Calculated properties

With r²SCAN, we obtain for a Ga atom (bonded to 4 O; 3.44 Å from the defect) (the lower in shift of 2 such) at an O vacancy with one H 2.2 Å away (charge -1; as H on metal; the missing O was bonded to 3 Ga; the metals nearest to the vacant site are Ga at 1.5 Å, Ga at 1.6 Å, Ga at 2.2 Å, In at 3.2 Å and Ga at 3.4 Å) in amorphous oxide of In and Ga in the atomic ratio 1:5 (remark: not checked against measurements; a learned potential made the glass; metals trap two of the electrons, and in HSE06 such forms are almost never as stable as charge +1; without the cell's charged background, about 0.2 eV higher per unit of positive charge; with the core hole its sign may differ) an initial-state Ga 1s core-level binding energy shift relative to the Ga average in the defect-free film of -0.05 eV and an initial-state Ga 1s core-level binding energy shift relative to the same atom in the defect-free structure of -0.18 eV.